First-principles data

formula	case	functional	remark	result
substitutional Cl on Mo sites at the MoSi2(110)/TiN(111) interface (tetragonal MoSi2, N-terminated TiN)	solute occupying the most open Mo site, one per 0.71 nm², surface cells matched 4:9, rotated by 0.1°, TiN strained 0.9% and 0.6%	DFT-r2SCAN	not checked against measurements; an idealized interface, with no sites tried inside the TiN; the solute relaxes over 1 Å off that site	segregation energy relative to a substitutional site in bulk MoSi2 (negative = favorable segregation) -2.20 eV
Si substituting for Mo at the (114)[1-10] symmetric tilt grain boundary in C11b MoSi2	one antisite atom per 0.81 nm²	DFT-r2SCAN	not checked against measurements	minimum segregation energy over all sites, relative to a substitutional site in bulk MoSi2 (negative if bound) -2.78 eV
B substituting for Si at the coincidence interface of tetragonal MoSi2(110) with Si-terminated 3C-SiC(111)	substituting on the most open Si site, one solute atom per 0.71 nm², matched at 4:9 surface cells, rotated by 0.1°, SiC strained by -2% and -2.3%	DFT-r2SCAN	not checked against measurements; an idealized interface, with no sites tried inside the SiC; the solute relaxes over 1 Å off that site	segregation energy relative to a substitutional site in bulk MoSi2 (negative = favorable segregation) 0.17 eV
Cl substituting for Mo at the coincidence interface of tetragonal MoSi2(110) with β-Si3N4(0001)	substituting on the most compressed Mo site, one solute atom per 0.53 nm², matched at 3:1 surface cells, rotated by 29.9°, Si3N4 strained by 3.1% and 2.8%	DFT-r2SCAN	not checked against measurements; an idealized interface, with no sites tried inside the Si3N4; the solute relaxes over 1 Å off that site	segregation energy relative to a substitutional site in bulk MoSi2 (negative = favorable segregation) -5.36 eV
Si substituting for Mo at the coincidence interface of tetragonal MoSi2(110) with Ti(0001)	one antisite atom per 0.71 nm², matched at 4:9 surface cells, rotated by 0.1°, Ti strained by 2.8% and 2.5%	RPBE	not checked against measurements; an idealized interface, with no sites tried inside the Ti	minimum segregation energy over all sites, relative to a substitutional site in bulk MoSi2 (negative if bound) -4.37 eV
Mo substituting for Si at the coincidence interface of tetragonal MoSi2(110) with bcc Ta(110)	one antisite atom per 1.06 nm², matched at 3:7 surface cells, rotated by 24.7°, Ta strained by 1.4% and -3.1%	DFT-r2SCAN	not checked against measurements; an idealized interface, with no sites tried inside the Ta	minimum segregation energy over all sites, relative to a substitutional site in bulk MoSi2 (negative if bound) -2.05 eV
S substituting for Si at the coincidence interface of tetragonal MoSi2(110) with N-terminated WC-type TaN(0001)	one solute atom per 0.71 nm², matched at 4:9 surface cells, rotated by 0.1°, TaN strained by 2.8% and 2.5%	DFT-r2SCAN	not checked against measurements; an idealized interface, with no sites tried inside the TaN	minimum segregation energy over all sites, relative to a substitutional site in bulk MoSi2 (negative if bound) -1.52 eV
S substituting for Mo at the coincidence interface of tetragonal MoSi2(110) with N-terminated wurtzite AlN(000-1)	on the most strongly compressed Mo site, 0.71 nm²/solute, 4:9 matched surface cells, rotated 0.1°, AlN strained by -2.8%/-3.1%	DFT-r2SCAN	not checked against measurements; an idealized interface, with no sites tried inside the AlN	segregation energy relative to a substitutional site in bulk MoSi2 (negative = favorable segregation) -3.30 eV
Si substituting for Mo at the coincidence interface of tetragonal MoSi2(110) with Ru(0001)	substituting on the most compressed Mo site, one antisite atom per 1.24 nm², matched at 7:19 surface cells, rotated by 4.2°, Ru strained by 1.6% and 1.3%	DFT-r2SCAN	not checked against measurements; an idealized interface, with no sites tried inside the Ru; a lower structure may exist; a lower, rearranged form isn't counted	segregation energy relative to a substitutional site in bulk MoSi2 (negative = favorable segregation) -3.41 eV